Calculated properties

Task: estimate the HSE06 on r²SCAN geometries result for a missing gallium atom in the gallium-terminated core of the 90° Shockley partial in GaAs (F-43m) (Burgers vector 1/6⟨112⟩, line along ⟨110⟩, glide plane (111), core structure: glide set, with the double-period reconstruction, one defect per 16.0 Å of line) (remark: the same calculation in r2SCAN missed its lab check in Si; includes the potential of a charged line, which depends on the cell).
Answer: dislocation binding energy for a Fermi level 0.45 eV above the valence band maximum, positive if attractive 2.63 eV and dislocation binding energy for a Fermi level 1.19 eV above the valence band maximum, positive if attractive 0.59 eV

Task: estimate the r²SCAN on PBEsol geometries result for substitutional Ge on the Mo site at the 1/2⟨111⟩ edge dislocation in Mo (Im-3m) (1/2⟨111⟩(110) slip system, dislocation line along ⟨112⟩, one defect every 7.7 Å along the dislocation) (remark: this method missed its lab check in other metals).
Answer: binding energy to the dislocation (positive = attractive) 0.98 eV